Calculations on CaTa$_2$O$_3$(PO$_4$)$_2$ in C2/c with r²SCAN yield an electrons per atom (filled shells, Ta 5d) of 2.3, a band centre from the valence band top (filled shells, Ta 5d) of -3.97 eV, an electrons per atom (filled shells, P 3p) of 1.0, a band centre from the valence band top (filled shells, P 3p) of -5.04 eV, an electrons per atom (filled shells, O 2p) of 5.0 and a band centre from the valence band top (filled shells, O 2p) of -2.61 eV.

With r²SCAN, we obtain for Ca$_2$Pd$_2$Pt$_2$As$_3$ in I-4m2 a plasma frequency of 3.37 eV, a rms Fermi velocity of 4.98 ×10⁵ m/s, a resistivity times mean free path of 22.4 ×10⁻¹⁶ Ω m², a lowest plasma frequency of 2.13 eV, a highest plasma frequency of 3.84 eV and a resistivity times mean free path along best axis of 17.6 ×10⁻¹⁶ Ω m².

Calculations on Sr3CaBi2O9 in P-1 with HSE yield a calculated least direct gap of 2.34 eV, a calculated band gap with spin-orbit coupling of 2.30 eV and a calculated least direct gap with spin-orbit coupling of 2.38 eV.

Calculations on monoclinic UMo$_5$O$_{16}$ with r²SCAN+U yield a sizes of spin moments (with spin-orbit coupling, U) of 0.87 μB.

Calculations on CePuO$_4$ in R-3m with r²SCAN+U yield a sizes of spin moments (with spin-orbit coupling, Pu) of 3.48 μB and a net spin moment (with spin-orbit coupling) of 3.85 μB per formula unit.

Calculations on TiCoPt$_2$ in P4/mmm with r²SCAN yield an elastic constant (C11) of 343 GPa, an elastic constant (C12) of 182 GPa, an elastic constant (C13) of 157 GPa, an elastic constant (C33) of 376 GPa, an elastic constant (C44) of 137 GPa and an elastic constant (C66) of 193 GPa.

Calculations on SrYCuTe3 in Pnma with r²SCAN+rVV10 yield a nearest neighbours (Cu–Te) of 2.61 Å, a nearest neighbours (Y–Te) of 3.04 Å and a nearest neighbours (Sr–Te) of 3.35 Å.

Calculations on C$_{11}$H$_{14}$Cl$_2$O in P2$_1$ with r²SCAN+rVV10 yield a gap slope with pressure of -51.8 meV/GPa, a calculated gap slope with log volume of 0.57 eV, a calculated least direct gap slope with log volume of 0.41 eV and a hydrostatic bulk modulus of 11.1 GPa.

Calculations on Rb(O$_2$)$_3$ in C2/c with HSE yield a calculated least direct gap of 0.49 eV.

With HSE, we obtain for BaBiAlS$_4$ in P2$_1$/m a calculated band gap of 2.79 eV.

With r²SCAN, we obtain for AlGeO$_3$ in P-31m a shear modulus of 77.2 GPa, a Young's modulus of 197 GPa, a Poisson ratio of 0.28, a density of 4.21 g/cm³, a hydrostatic bulk modulus of 142 GPa and a universal anisotropy index of 1.5.

With r²SCAN + spin-orbit coupling, we obtain for AcSbS3 in P21/m a valence spin splitting of 0.00 meV, a valence spin splitting coefficient α of 0.00 eV Å, a conduction spin splitting of 0.00 meV and a conduction spin splitting coefficient α of 0.00 eV Å.